clean NiSi(010) surface (indexed in Pnma with b as the shortest axis), surface Ni atom (bonded to H and 4 Si, and to Si of the adsorbate; 0.1 Å above the adsorbate-free surface's top heavy atom) beside reacted SiH3 (split into SiH2 (on Ni and Si) and H (on Si)), coverage 0.89 per nm²; r2SCAN on r2SCAN+rVV10 geometries (remark: the thin slab distorts; the surface is metastable, as it has a lower form; other products may be lower); ground-state partial charge on Ni from Bader analysis -0.37 e; Ni Bader charge (core-hole state, incl. hole charge) 0.00 e
bare, unpassivated (110) NiAl, surface Ni atom (bonded to 6 Al and 4 Ni, and to Hf of the adsorbate; 0.1 Å below the adsorbate-free surface's top heavy atom) beside intact adsorbed Hf(NMe2)4, coverage 1.08 per nm²; r2SCAN on r2SCAN+rVV10 geometries; ground-state partial charge on Ni from Bader analysis -2.04 e; Ni Bader charge (core-hole state, incl. hole charge) -1.28 e
AlN2Ti (space group I41/amd), Ni_{i} defect, an ordered alloy; DFT (r2SCAN); Ni Bader charge -0.29 e; magnetic moment on the Ni atom 0.0 Bohr magnetons; defect relaxation volume 17.6 Å³; d_min(Ni-N) 1.82 angstrom; d_min(Ni-Al) 2.07 angstrom; d_min(Ni-Ti) 2.27 angstrom
free-standing defect-free h-BN monolayer with one Ni adatom, at 6% biaxial tensile strain, where it lands; r2SCAN+rVV10; net Bader charge of Ni 0.21 e; Hirshfeld atomic spin moment, Ni 0.00 Bohr magnetons; total spin moment M_tot 0 Bohr magnetons; shortest Ni–N interatomic distance 1.81 angstrom; shortest Ni–B interatomic distance 2.27 angstrom
single nickel adatom on suspended monolayer WS2 (1H polytype) without defects, where it lands; r2SCAN+rVV10; net Bader charge of Ni 0.38 e; Hirshfeld atomic spin moment, Ni 0.00 Bohr magnetons; total spin moment M_tot 0 Bohr magnetons; shortest Ni–S interatomic distance 2.10 angstrom; shortest Ni–W interatomic distance 2.52 angstrom
NW (space group Pm-3m), diffusion of interstitial Ni; DFT (r2SCAN); Bader charge of Ni in the lowest-energy configuration 1.04 e; magnetic moment of Ni in the lowest-energy state 1.35 Bohr magnetons; relaxation volume in the lowest-energy state 6.7 Å³; nearest nickel-nitrogen separation in the lowest-energy state 2.05 angstrom
Si2Ta (space group P6222), Ni_{i} defect; DFT (r2SCAN); Ni Bader charge -2.22 e; magnetic moment on the Ni atom 0.0 Bohr magnetons; defect relaxation volume 15.5 Å³; d_min(Ni-Si) 2.07 angstrom; d_min(Ni-Ta) 2.66 angstrom
MoSi2 (space group I4/mmm), Ni diffusion by exchange with a vacancy, on Mo's site, paired with a vacancy of Mo; DFT (r2SCAN); Bader charge on Ni at the saddle point -0.36 e; transition-state nickel magnetic moment 0.0 Bohr magnetons; defect relaxation volume in the saddle-point configuration 5.7 Å³; closest Ni-Si contact in the saddle-point configuration 2.35 angstrom; closest Ni-Mo contact in the saddle-point configuration 2.87 angstrom
Ta (space group Im-3m), Ni_{Ta} defect; DFT (r2SCAN); Ni Bader charge -0.93 e; magnetic moment on the Ni atom 0.0 Bohr magnetons; defect relaxation volume -7.4 Å³; d_min(Ni-Ta) 2.82 angstrom
TiSi2 (space group Fddd), Ni migration by the vacancy mechanism, on Ti's site, paired with a vacancy of Ti, axes a < b < c; DFT (r2SCAN); Bader charge of Ni in the lowest-energy configuration -0.19 e; magnetic moment of Ni in the lowest-energy state 0.0 Bohr magnetons; relaxation volume in the lowest-energy state -9.5 Å³; nearest nickel-silicon separation in the lowest-energy state 2.45 angstrom; nearest nickel-titanium separation in the lowest-energy state 3.18 angstrom
NNb2 (space group P-31m), Ni_{i} defect; DFT (r2SCAN); Ni Bader charge -1.00 e; magnetic moment on the Ni atom 0.0 Bohr magnetons; defect relaxation volume 10.1 Å³; d_min(Ni-Nb) 2.33 angstrom; d_min(Ni-N) 2.58 angstrom
RuAl (space group Pm-3m), Ni migration by the vacancy mechanism, on Ru's site, paired with a vacancy of Ru; DFT (r2SCAN); Bader charge on Ni at the saddle point -1.03 e; transition-state nickel magnetic moment 0.0 Bohr magnetons; defect relaxation volume in the saddle-point configuration -0.5 Å³; closest Ni-Al contact in the saddle-point configuration 2.58 angstrom; closest Ni-Ru contact in the saddle-point configuration 2.86 angstrom
one Ni atom on a free-standing 1H-MoSe2 sheet with a MoSe3 vacancy complex cut from the top side, three Se neighbours of the missing Mo being absent, where it lands from below; r2SCAN+rVV10; net Bader charge of Ni 0.16 e; Hirshfeld atomic spin moment, Ni 0.27 Bohr magnetons; total spin moment M_tot 2 Bohr magnetons; shortest Ni–Se interatomic distance 2.25 angstrom; shortest Ni–Mo interatomic distance 2.76 angstrom